Computed values

At the LDA level, a neutral Ge monovacancy in alpha-quartz germania [P3221, No. 154] (27-atom cell) shows a mean radial displacement of the defect's first coordination shell (positive outward) of -0.248 Å and a greatest distance moved by any host atom of 0.663 Å. According to SCAN, monoclinic AlTaO4 (aluminium tantalate) [C2/m, No. 12] (remark: doubtful: it includes the strain energy of another functional's geometry) has a ΔHf of -3.3 eV per atom.